Formula	System	Method	Remark	Result
aqueous-phase reaction between H$_{2}$O$_{2}$ and SiBr(SiH$_{3}$)$_{3}$ forming HBr and Si(OOH)(SiH$_{3}$)$_{3}$	1 mol dm⁻³ in pure water, undissociated forms, no explicit solvent	LC-ωPBE-D3(BJ)/SMD//B3LYP-D4	checked against only a few measurements	Gibbs energy of reaction at 25 °C 46.0 kJ/mol
3-layer stack of WSi2N4 in AbBcBbA CaAbAaC AcCbCcA stacking	sites labeled bottom to top, uppercase for anions and lowercase for cations	rev-vdW-DF2	not checked against measurements	lattice constant (fixed at the lone layer's) 2.909 Å; interlayer binding energy (per interface) 24.84 meV/Å²; electrostatic potential step (vacuum above minus below) -139.5 mV; out-of-plane 2D polarization (positive upward) -1.235 pC/m